Calculated properties

LiYSeTe in P3m1 / MACE-MPA-0 (machine-learned potential) / enthalpy of formation: -1.5 eV/atom